Calculated properties

PBEsol+D3(BJ) run on α-Sn, (311) surface plane, d_slab = 9.9 Å, hydrogen termination finished: conduction band minimum below the vacuum level = 4.14 eV
r2SCAN+D4 run on BaMgO2 [P4/nmm, tetragonal], (100) surface plane, 11.8 Å slab finished: conduction band minimum below the vacuum level = 0.91 eV
PBEsol+D3 run on MgCd2S2Se [Imm2], (100) surface, 4.1 Å film finished: conduction band minimum below the vacuum level = 3.60 eV
rVV10 run on WMoSSe3 [P21/m, monoclinic], isolated sheet, number of layers: 4 finished: conduction band minimum below the vacuum level = 4.04 eV
r2SCAN run on Ga3TeSeS, isolated sheet (remark: doubtful) finished: conduction band minimum below the vacuum level = 3.60 eV
PBEsol run on Hf2PtS3Se3, sheet finished: conduction band minimum below the vacuum level = 4.74 eV
PBEsol run on Al2GaB3N6 [P31m], (10-10) surface, 8.6 Å film finished: conduction band minimum below the vacuum level = 2.52 eV
HSE06 run on RbAuSeS2 [C2/c, monoclinic], (010) surface plane, 12.4 Å slab finished: conduction band minimum below the vacuum level = 2.34 eV
PBEsol run on KCl2 [C2/m, monoclinic], (010) surface plane, 4.3 Å slab finished: conduction band minimum below the vacuum level = 3.69 eV
HSE06 run on BaSiSe3 [C2/m, monoclinic], (001) surface plane, 10.7 Å slab finished: conduction band minimum below the vacuum level = 2.32 eV
r2SCAN+rVV10 run on PdCrO4 [I41md, tetragonal], (110) surface plane, 6.7 Å slab finished: conduction band minimum below the vacuum level = 6.52 eV
LDA run on CaBiO2Cl [P21/m], (010) surface, 10.2 Å film finished: conduction band minimum below the vacuum level = 2.81 eV